Simulation summary

Q: What does r2SCAN+rVV10 give for a gain peak (mostly the bend of CH bonded to two C and Hf) in the infrared difference spectrum (after less before, reacting groups only, field normal to the surface, 20 cm-1 line width) of the step O-H* + Hf(MeCp)2Me(OMe) → O-Hf(MeCp)2Me* + MeOH on α-cristobalite SiO2(101) with 4.9 single silanols per nm² (1.6 nm² cell) (remark: not checked against measurements; the product may have lower forms)?
A: The increase in infrared intensity per cell (equivalent single line of the same height) is 3.2 km/mol.

Task: estimate the r2SCAN+rVV10 result for a gain peak (mostly the Si-H stretch of SiH bonded to three Si) in the infrared difference spectrum (after less before, reacting groups only, field normal to the surface, 20 cm-1 line width) of the step Si-H* + Hf(OMe)4 → Si-Hf(OMe)3* + MeOH on Si(100)-(2×1), with one H on each dimer atom (1.2 nm² cell) (remark: not checked against measurements; the product may have lower forms).
Answer: increase in infrared intensity per cell (equivalent single line of the same height) 41 km/mol

Task: estimate the r2SCAN+rVV10 result for a gain peak (mostly the antisymmetric C-H stretch of CH3 bonded to C) in the infrared difference spectrum (after less before, reacting groups only, field normal to the surface, 20 cm-1 line width) of the step SiH3(NiPr2) → SiH3* + NiPr2* on bare Mo(110) surface (cell area 1.1 nm²) (remark: not checked against measurements; the product may have lower forms).
Answer: increase in infrared intensity per cell (equivalent single line of the same height) 15 km/mol